Simulation summary

pair of neutral He and Sc atoms in vacuum, for the lowest-energy unrestricted determinant found by scalar-relativistic r²SCAN -> expectation value of S² at a separation of 0.6 Å 3.75, expectation value of S² at a separation of 0.7 Å 3.75, expectation value of S² at a separation of 0.8 Å 0.77, expectation value of S² at a separation of 0.9 Å 0.77, expectation value of S² at a separation of 1 Å 0.81, expectation value of S² at a separation of 1.1 Å 0.89
pair of neutral S and Br atoms in vacuum, for the lowest-energy unrestricted determinant found by scalar-relativistic r²SCAN -> expectation value of S² at a separation of 0.5 Å 8.75, expectation value of S² at a separation of 0.6 Å 3.76, expectation value of S² at a separation of 0.7 Å 3.76, expectation value of S² at a separation of 0.8 Å 3.76, expectation value of S² at a separation of 0.9 Å 0.76, expectation value of S² at a separation of 1 Å 0.76
pair of neutral Mn and Xe atoms in vacuum, for the lowest-energy unrestricted determinant found by scalar-relativistic r²SCAN -> expectation value of S² at a separation of 3.5 Å 8.78, expectation value of S² at a separation of 3.75 Å 8.78
an isolated pair of neutral C and Au atoms, lowest electronic state found, spin-unrestricted by scalar-relativistic r²SCAN -> expectation value of S² at a separation of 0.5 Å 3.76, expectation value of S² at a separation of 0.6 Å 3.76, expectation value of S² at a separation of 0.7 Å 0.76, expectation value of S² at a separation of 0.8 Å 0.76, expectation value of S² at a separation of 0.9 Å 0.75, expectation value of S² at a separation of 1 Å 0.75
pair of neutral Mg and Zr atoms in vacuum, for the lowest-energy unrestricted determinant found by scalar-relativistic r²SCAN -> expectation value of S² at a separation of 0.5 Å 2.02, expectation value of S² at a separation of 0.6 Å 0.00, expectation value of S² at a separation of 0.7 Å 0.00, expectation value of S² at a separation of 0.8 Å 0.00, expectation value of S² at a separation of 0.9 Å 0.00, expectation value of S² at a separation of 1 Å 6.15
an isolated pair of neutral Co and Y atoms, lowest electronic state found, spin-unrestricted by scalar-relativistic r²SCAN -> expectation value of S² at a separation of 2 Å 0.00
pair of neutral Sn and Hg atoms in vacuum, for the lowest-energy unrestricted determinant found by scalar-relativistic r²SCAN -> expectation value of S² at a separation of 0.9 Å 0.00, expectation value of S² at a separation of 1 Å 0.00, expectation value of S² at a separation of 1.1 Å 0.00, expectation value of S² at a separation of 1.2 Å 2.01, expectation value of S² at a separation of 1.3 Å 2.01, expectation value of S² at a separation of 1.4 Å 2.01
pair of neutral As and Te atoms in vacuum, for the lowest-energy unrestricted determinant found by scalar-relativistic r²SCAN -> expectation value of S² at a separation of 0.3 Å 0.79, expectation value of S² at a separation of 0.35 Å 0.75, expectation value of S² at a separation of 0.45 Å 8.75, expectation value of S² at a separation of 0.5 Å 3.75, expectation value of S² at a separation of 0.6 Å 3.76, expectation value of S² at a separation of 0.7 Å 3.76
pair of neutral K and Pd atoms in vacuum, for the lowest-energy unrestricted determinant found by scalar-relativistic r²SCAN -> expectation value of S² at a separation of 0.6 Å 0.76, expectation value of S² at a separation of 0.7 Å 0.75, expectation value of S² at a separation of 0.8 Å 0.75, expectation value of S² at a separation of 0.9 Å 0.75, expectation value of S² at a separation of 1 Å 0.75, expectation value of S² at a separation of 1.1 Å 0.75
an isolated pair of neutral Ge and Mo atoms, lowest electronic state found, spin-unrestricted by scalar-relativistic r²SCAN -> expectation value of S² at a separation of 0.3 Å 2.00, expectation value of S² at a separation of 0.35 Å 2.01, expectation value of S² at a separation of 0.4 Å 2.01, expectation value of S² at a separation of 0.45 Å 2.01, expectation value of S² at a separation of 0.5 Å 0.00, expectation value of S² at a separation of 0.6 Å 0.00
an isolated pair of neutral Ca and Zn atoms, lowest electronic state found, spin-unrestricted by scalar-relativistic r²SCAN -> expectation value of S² at a separation of 0.5 Å 2.02, expectation value of S² at a separation of 0.6 Å 2.01, expectation value of S² at a separation of 0.7 Å 2.01, expectation value of S² at a separation of 0.8 Å 2.01, expectation value of S² at a separation of 0.9 Å 2.01, expectation value of S² at a separation of 1 Å 2.01
pair of neutral C and Kr atoms in vacuum, for the lowest-energy unrestricted determinant found by scalar-relativistic r²SCAN -> expectation value of S² at a separation of 0.4 Å 6.00, expectation value of S² at a separation of 0.45 Å 2.00, expectation value of S² at a separation of 0.5 Å 2.00, expectation value of S² at a separation of 0.6 Å 2.01, expectation value of S² at a separation of 0.7 Å 2.01, expectation value of S² at a separation of 0.8 Å 2.01
pair of neutral Al and Se atoms in vacuum, for the lowest-energy unrestricted determinant found by scalar-relativistic r²SCAN -> expectation value of S² at a separation of 1.2 Å 0.76, expectation value of S² at a separation of 1.3 Å 0.76, expectation value of S² at a separation of 1.4 Å 0.75, expectation value of S² at a separation of 1.5 Å 0.75, expectation value of S² at a separation of 1.6 Å 0.76, expectation value of S² at a separation of 1.8 Å 0.76
pair of neutral Se and Ru atoms in vacuum, for the lowest-energy unrestricted determinant found by scalar-relativistic r²SCAN -> expectation value of S² at a separation of 1.3 Å 0.00, expectation value of S² at a separation of 1.4 Å 0.00, expectation value of S² at a separation of 1.5 Å 0.00, expectation value of S² at a separation of 1.6 Å 0.00, expectation value of S² at a separation of 1.8 Å 6.01, expectation value of S² at a separation of 2 Å 6.01
an isolated pair of neutral Sc and Os atoms, lowest electronic state found, spin-unrestricted by scalar-relativistic r²SCAN -> expectation value of S² at a separation of 0.3 Å 3.76, expectation value of S² at a separation of 0.35 Å 0.75, expectation value of S² at a separation of 0.4 Å 0.75, expectation value of S² at a separation of 0.45 Å 0.76, expectation value of S² at a separation of 0.5 Å 0.75, expectation value of S² at a separation of 0.6 Å 0.75
an isolated pair of neutral He and Kr atoms, lowest electronic state found, spin-unrestricted by scalar-relativistic r²SCAN -> expectation value of S² at a separation of 0.7 Å 0.00, expectation value of S² at a separation of 0.8 Å 0.14, expectation value of S² at a separation of 0.9 Å 0.30, expectation value of S² at a separation of 1 Å 0.00, expectation value of S² at a separation of 1.1 Å 0.00, expectation value of S² at a separation of 1.2 Å 0.00
pair of neutral Zr and Tl atoms in vacuum, for the lowest-energy unrestricted determinant found by scalar-relativistic r²SCAN -> expectation value of S² at a separation of 0.35 Å 0.75, expectation value of S² at a separation of 0.4 Å 3.89, expectation value of S² at a separation of 0.45 Å 15.75, expectation value of S² at a separation of 0.5 Å 3.76, expectation value of S² at a separation of 0.6 Å 3.77, expectation value of S² at a separation of 0.7 Å 3.76
an isolated pair of neutral Ca and As atoms, lowest electronic state found, spin-unrestricted by scalar-relativistic r²SCAN -> expectation value of S² at a separation of 0.5 Å 3.76, expectation value of S² at a separation of 0.6 Å 3.76, expectation value of S² at a separation of 0.7 Å 3.76, expectation value of S² at a separation of 0.8 Å 3.76, expectation value of S² at a separation of 0.9 Å 0.75, expectation value of S² at a separation of 1 Å 0.75
pair of neutral Li and Fe atoms in vacuum, for the lowest-energy unrestricted determinant found by scalar-relativistic r²SCAN -> expectation value of S² at a separation of 0.7 Å 0.75, expectation value of S² at a separation of 0.8 Å 0.75, expectation value of S² at a separation of 0.9 Å 0.76, expectation value of S² at a separation of 1 Å 0.79, expectation value of S² at a separation of 1.1 Å 3.89, expectation value of S² at a separation of 1.2 Å 3.91
pair of neutral Ar and Lu atoms in vacuum, for the lowest-energy unrestricted determinant found by scalar-relativistic r²SCAN -> expectation value of S² at a separation of 0.3 Å 0.75, expectation value of S² at a separation of 0.35 Å 0.76, expectation value of S² at a separation of 0.4 Å 0.75, expectation value of S² at a separation of 0.45 Å 0.75, expectation value of S² at a separation of 0.5 Å 0.75, expectation value of S² at a separation of 0.6 Å 0.75
pair of neutral Kr and Pb atoms in vacuum, for the lowest-energy unrestricted determinant found by scalar-relativistic r²SCAN -> expectation value of S² at a separation of 0.35 Å 2.01, expectation value of S² at a separation of 0.4 Å 2.01, expectation value of S² at a separation of 0.45 Å 6.01, expectation value of S² at a separation of 0.5 Å 6.01, expectation value of S² at a separation of 0.6 Å 6.01, expectation value of S² at a separation of 0.7 Å 2.03
pair of neutral Li and Cd atoms in vacuum, for the lowest-energy unrestricted determinant found by scalar-relativistic r²SCAN -> expectation value of S² at a separation of 0.1 Å 3.75, expectation value of S² at a separation of 0.125 Å 3.75, expectation value of S² at a separation of 0.15 Å 3.75, expectation value of S² at a separation of 0.2 Å 3.75, expectation value of S² at a separation of 0.25 Å 0.76, expectation value of S² at a separation of 0.3 Å 0.76
an isolated pair of neutral Ta and Bi atoms, lowest electronic state found, spin-unrestricted by scalar-relativistic r²SCAN -> expectation value of S² at a separation of 0.45 Å 2.01, expectation value of S² at a separation of 0.5 Å 0.00, expectation value of S² at a separation of 0.6 Å 0.00, expectation value of S² at a separation of 0.7 Å 0.00, expectation value of S² at a separation of 0.8 Å 0.00, expectation value of S² at a separation of 0.9 Å 0.00
pair of neutral S and Tl atoms in vacuum, for the lowest-energy unrestricted determinant found by scalar-relativistic r²SCAN -> expectation value of S² at a separation of 0.3 Å 3.75, expectation value of S² at a separation of 0.35 Å 3.75, expectation value of S² at a separation of 0.4 Å 3.76, expectation value of S² at a separation of 0.45 Å 0.76, expectation value of S² at a separation of 0.5 Å 0.82, expectation value of S² at a separation of 0.6 Å 0.75